compound, symmetry, case, theory, density of states within about 0.2 eV of the Fermi level [states/eV per atom]
Al4NAs3, Amm2, at 4 GPa, LDA, 0.124